DFT results

Within r2SCAN+rVV10, Br6KNaPb2 (space group No. 146) (remark: doubtful) is found to have an electron effective mass m* of 0.66 m_e. Au2MnSe4Zr (space group No. 42) was studied in optPBE-vdW, where its electron effective mass m* equals 0.28 m_e. Within DFT-r2SCAN, Na2ScSbTe4 (space group P2/m) is found to have an electron effective mass m* of 0.21 m_e. Within DFT-PBEsol, Br6GaPbTl (space group No. 143) is found to have an electron effective mass m* of 1.10 m_e. Within DFT-r2SCAN, Ba3O9Sc4 (space group No. 148) (remark: doubtful) is found to have an electron effective mass m* of 2.01 m_e. NiPdAg2O4 (space group P2/m) was studied in DFT-HSE06, where its electron effective mass m* equals 0.60 m_e. Within DFT-PBEsol, BrCl2Rb (space group No. 166) is found to have an electron effective mass m* of 0.96 m_e. AgKO4S (space group No. 82) was studied in DFT-PBEsol, where its electron effective mass m* equals 0.61 m_e. CdS4Se2Zn5 (space group No. 156) was studied in DFT (LDA), where its electron effective mass m* equals 0.13 m_e. TiAuIn (space group F-43m) was studied in DFT-PBEsol, where its electron effective mass m* equals 0.56 m_e. F4In2Sr (space group No. 139) was studied in DFT (LDA), where its electron effective mass m* equals 0.39 m_e. Within AM05, AlAs4BGaIn (space group No. 6) (remark: doubtful) is found to have an electron effective mass m* of 0.20 m_e. Within DFT-r2SCAN, CsIrO2 (space group No. 164) is found to have an electron effective mass m* of 0.50 m_e. Within DFT-HSE06, CuHg2InSe4 (space group I-42m) is found to have an electron effective mass m* of 0.03 m_e. Within DFT-r2SCAN, Al4As5Ga (space group No. 44) (remark: doubtful) is found to have an electron effective mass m* of 0.32 m_e. cubic perovskite BaSiO3 (space group Pm-3m) was studied in DFT-PBEsol, where its electron effective mass m* equals 0.23 m_e.